Computed values

| compound | system | method | remark | result |
|---|---|---|---|---|
| HfO₂ in the tetragonal P42/nmc structure with Zn replacing 9.38% of the cations, charge-balanced by vacancies on 4.69% of the O sites | relaxed lattice parameters and positions (zero stress), one Hf₂₉Zn₃O₆₁ SQS, no configurational averaging | r2SCAN+rVV10 | not checked against measurements; the tetragonal cell is distorted, and is tetragonal only on average | calculated band-gap energy (counting any defect levels) 4.55 eV |
| scandium-doped GaN, hexagonal BN-like polymorph with planarity enforced, 16.7% cation-site doping | wz (0001) in-plane lattice, ε∥ = 0%, 1 SQS, Ga₄₀Sc₈N₄₈ | r2SCAN+rVV10 | the same calculation in HSE06 missed its lab check | calculated band-gap energy (counting any defect levels) 2.43 eV |
| antipolar orthorhombic Pbca ZrO₂ | pinned to the (111) surface mesh of the polar phase at -3% biaxial strain, own lowest-energy film orientation | DFT (r2SCAN) | not checked against measurements | calculated band-gap energy 4.38 eV |
| Ga-doped wurtzite Al₀.₆₇Sc₀.₃₃N with Ga on 16.7% of cation sites | (0001) film, biaxial strain ε = -2%, one Al₂₄Sc₁₆Ga₈N₄₈ quasirandom cell, lowest-lying unconstrained +P to −P path found, 48 f.u. | HSE06 on r2SCAN+rVV10 geometries | - | calculated band-gap energy (at the transition state) 4.27 eV |
| tetragonal HfO₂ (P42/nmc) whose cation sites are 6.25% Gd and 3.12% Si and whose O sites are 1.56% vacant for charge compensation | relaxed lattice parameters and positions (zero stress), one Hf₂₉Gd₂SiO₆₃ SQS, no configurational averaging | r2SCAN+rVV10 | not checked against measurements; the tetragonal cell is distorted, and is tetragonal only on average; the atoms moved further after the cell was relaxed, which leaves some stress; 4f levels left out | calculated band-gap energy (counting any defect levels) 4.88 eV |
| zinc blende GaN with Ca on 8.33% of the cation sites and Si on 8.33% of the cation sites | stress-free, one quasi-random Ga40Ca4Si4N48 cell | HSE06 on r2SCAN+rVV10 geometries | this method missed its lab check | calculated band-gap energy (counting any defect levels) 2.70 eV |
| HfO₂ in the tetragonal P42/nmc structure with Ca replacing 6.25% of the cations, charge-balanced by vacancies on 3.12% of the O sites | on a (111) polar-phase template at +2% epitaxial strain, in its own energetically favored orientation, one Hf₃₀Ca₂O₆₂ quasirandom configuration | HSE06 on r2SCAN+rVV10 geometries | not checked against measurements; the tetragonal cell is distorted, and is tetragonal only on average | calculated band-gap energy (counting any defect levels) 5.85 eV |
| Hf₀.₅Zr₀.₅O₂ in the tetragonal P42/nmc structure with Ga replacing 6.25% of the cations, charge-balanced by vacancies on 1.56% of the O sites | on a (111) polar-phase template at +3% epitaxial strain, in its own energetically favored orientation, one Hf₁₅Zr₁₅Ga₂O₆₃ quasirandom configuration | HSE06 on r2SCAN+rVV10 geometries | not checked against measurements; the tetragonal cell is distorted, and is tetragonal only on average | calculated band-gap energy (counting any defect levels) 5.68 eV |
| layered hexagonal polymorph of Al₀.₆₇Sc₀.₃₃N (kept unbuckled) with beryllium on 12.5% of the metal sites and 4.17% of the nitrogen sites vacant for charge balance | relaxed lattice parameters and positions (zero stress), one Al₂₆Sc₁₆Be₆N₄₆ SQS, no configurational averaging | HSE06 on r2SCAN+rVV10 geometries | this method missed its lab check | calculated band-gap energy (counting any defect levels) 1.60 eV |
| polar orthorhombic (Pca21) HfO2 with Zr on 50% of the cation sites | stress-free, one quasi-random Hf16Zr16O64 cell, uniform polarization reversal through the tetragonal structure | HSE06 on r2SCAN+rVV10 geometries | - | calculated band-gap energy (at the transition state) 6.01 eV |
| Pca2₁ Hf₀.₅Zr₀.₅O₂ with 6.25% Er on cation sites, compensated by vacancies on 1.56% of O sites | (001) film, equibiaxial strain +2%, one SQS realization, cell contents Hf₁₅Zr₁₅Er₂O₆₃ | DFT (r2SCAN) | not checked against measurements; 4f levels left out | calculated band-gap energy (counting any defect levels) 3.85 eV |
| Al-doped rutile TiO₂ with 2 Al replacing Ti and 1 O vacancy per 8 formula units | lowest-energy configuration found, (001) film under -2% biaxial strain, space group Cm | HSE06 on r2SCAN+rVV10 geometries | not checked against measurements | calculated band-gap energy 3.88 eV |
| yttrium and titanium co-doped monoclinic Hf₀.₅Zr₀.₅O₂ (P21/c) on 6.25% and 3.12% of cation sites respectively, with 1.56% of O sites vacant for charge compensation | relaxed lattice parameters and positions (zero stress), one Zr₁₅Hf₁₄Y₂TiO₆₃ SQS, no configurational averaging | DFT-LDA | not checked against measurements | calculated band-gap energy (counting any defect levels) 2.73 eV |
| B-doped wurtzite Al₀.₇₅Sc₀.₂₅N with B on 8.33% of cation sites | relaxed lattice parameters and positions (zero stress), one Al₃₂Sc₁₂B₄N₄₈ SQS, no configurational averaging | hybrid DFT (HSE06) | this method missed its lab check | calculated band-gap energy (counting any defect levels) 3.43 eV |
| antipolar o-ZrO₂ (Pbca) with Ti substituted at 6.25% of the cation sites | on a (111) polar-phase template at +1% epitaxial strain, in its own energetically favored orientation, one Zr₃₀Ti₂O₆₄ quasirandom configuration | DFT (PBEsol) | not checked against measurements | calculated band-gap energy (counting any defect levels) 2.95 eV |
| polar orthorhombic (Pca21) HfO2 with Al on 12.5% of the cation sites and compensating vacancies on 3.12% of the O sites, with the dopants filling adjacent cation planes in turn, normal to the polar phase's a axis | stress-free, Hf28Al4O62 cell, lowest unconstrained path found for polarization reversal in 32 formula units | HSE06 on r2SCAN+rVV10 geometries | - | calculated band-gap energy (at the transition state) 5.93 eV |